Computed values

## RuFeLaBaO<sub>6</sub> (P-42<sub>1</sub>m, no. 113)
r²SCAN results
magnetization M: 0.66 μ_B/atom